DFT results

[HSE] O at an interstitial site in amorphous In-Ga-Zn oxide (In:Ga:Zn = 1:1:2 at. ratio), site relaxing to an O–O peroxide dimer in the 0 charge state, with two Ga neighbors at 1.89 and 1.97 Å on one end, Zn at 2.10 Å and In at 2.14 Å on the other (remark: a learned potential made the glass; not checked against measurements, and a related check on crystals missed; a single hole may be bound too weakly; one site in one model; includes a lasting rearrangement of the glass): effective correlation energy U = -0.69 eV
[r2SCAN ΔSCF on r2SCAN+rVV10 geometries] bare amorphous InGaZnO4, C atom (in C3H9Si; bonded to 3 H and Si; one of 3 alike) of reacted SiMe3Cl (split into C3H9Si (on O) and Cl (on Zn)), coverage 0.86 per nm² (remark: its lab check passed, but had no case like this; one small patch, and a learned potential made the glass; other products may be lower): C 1s core-level binding energy (CLBE, from the surface's pre-adsorption vacuum level, aligned to one measured peak) = 290.22 eV
[ωB97X-D3(BJ)] gaseous Ag(OH)⁻, doublet, anion of: hydroxosilver: Hirshfeld charge on Ag = -0.44 e, charge on the hydroxy group from Hirshfeld population analysis = -0.56 e, Hirshfeld spin density on Ag = 0.91, Hirshfeld N_α − N_β for the hydroxo ligand = 0.09
[rev-vdW-DF2//r2SCAN+rVV10] bare (110) face of tungsten, reaction [C4H7O]* + Hf(MeCp)2Me(OMe) → Me* + [C4H7O]Hf(MeCp)2(OMe)* (Hf(MeCp)2Me(OMe) = methoxo(methyl)bis(methylcyclopentadienyl)hafnium) at a full inhibitor layer of butanal (bound by butanal → C4H7O* + ½ H2; 4.0 per nm²), less one molecule per cell,, surface cell area 1.48 nm² (remark: not checked against measurements): adsorbed-product state energy with respect to the isolated reactants = -0.82 eV
[r2SCAN+rVV10] Al/F co-substituted polar orthorhombic HfO2, Al at 3.12% of the cation sublattice and F at 1.56% of the anion sublattice, zero stress, single Hf31AlO63F SQS, single domain, axis 1 ∥ long axis, axis 3 ∥ P (fluorite reference) (remark: not checked against measurements): elastic constant C11 = 383 GPa, elastic constant C22 = 410 GPa, elastic constant C33 = 405 GPa, elastic constant C23 = 134 GPa, elastic constant C13 = 110 GPa, elastic constant C12 = 146 GPa
[HSE06 on r2SCAN geometries] amorphous multicomponent oxide with In, Ga and Zn cations in a mole ratio of 2:2:1, O atom (bonded to 1 In and 2 Ga; 3.37 Å from the defect) at interstitial H (charge +1; as a hydroxyl; nearest metals Zn at 2.4 Å, In at 2.6 Å, In at 2.7 Å, Zn at 2.8 Å and Ga at 2.9 Å) (remark: such values missed their lab check; a learned potential made the glass): ¹⁷O quadrupolar coupling constant C_Q = 5.94 MHz
[PBEsol on HSE06 geometries] c-silicon, germanium–cobalt defect pair (Ge_Si–Co_i), charge +1, spin 1, about C2v symmetry, nucleus: Si with 4 Si at 2.35 to 2.36 Å, 4.52 Å from the atom with the most spin, mean of 4 alike: spin density integrated over the atom's Voronoi cell = 0.013 electrons
[transition-state theory on ωB97M-V//r2SCAN+rVV10] a-Si3N4 with an areal density of 4.3 per nm² for NH2 and 4.3 per nm² for NH, H2O adsorbed on a full inhibitor layer of methanesulfonic acid (bound by MeSO3H + NH2* → CH3SO3* + NH3; 3.4 per nm²), surface cell area 1.16 nm² (remark: r2SCAN+rVV10 missed its lab check on layers' densities and losses; one patch of a glass that a learned potential made; the slab has a lower form): activation energy of non-dissociative desorption at 250 °C (Arrhenius) = 0.49 eV, log10[k_des,mol (s⁻¹)] at 150 °C = 9.7, log10[k_des,mol (s⁻¹)] at 250 °C = 10.8, log10[k_des,mol (s⁻¹)] at 350 °C = 11.6, log10[k_des,mol (s⁻¹)] at 450 °C = 12.1
[PBE0-D3(BJ)//ωB97X-D3(BJ)] gas-phase ion-pair formation e⁻ + InMe2(acac) → InMe(acac)⁺ + CH3⁻ + e⁻, acac: acetylacetonato (remark: not checked against measurements): thermochemical threshold at 0 K = 8.55 eV
[BEEF-vdW on rev-vdW-DF2 geometries] bare Cu2O(111), ordered monolayer of the thiol C4H10S (R-SH → RS* + H*, R = butyl, H* on a surface anion), 4.84 molecules per nm², 3 per cell (remark: this kind of calculation missed its lab check; such changes were mostly too negative; a non-stoichiometric surface may be more stable; the molecules pull a cation off the surface, and may etch it): change in work function after coating, taken as the vacuum-level step with band bending neglected = -0.96 eV
[r2SCAN ΔSCF on r2SCAN+rVV10 geometries] Ru(0001)-(2×2) with 0.25 ML of O in hcp sites, surface Ru atom (bonded to 9 Ru, and to O of the adsorbate; 1.1 Å below the adsorbate-free surface's top heavy atom) beside intact adsorbed AlMe2(OiPr), 0.99 nm⁻² coverage (remark: its lab check passed, but had no case like this): Fermi-referenced Ru 3d5/2 XPS binding energy calibrated to a single measured peak = 279.75 eV, Ru 3d5/2 BE shift from the substrate signal = -0.24 eV, Ru 3d5/2 BE shift from the substrate line (initial-state part only) = -0.18 eV, final-state contribution to the Ru 3d5/2 core-level shift relative to the substrate peak = -0.06 eV
[LAK on r2SCAN geometries] Ga2O3 in the amorphous phase, O atom (bonded to 3 Ga at 1.87 to 1.91 Å) (the higher in coupling of 2 such), defect-free, melt-quenched sample 4 (remark: such values missed their lab check; a learned potential made the glass): ¹⁷O quadrupolar coupling constant C_Q = 5.59 MHz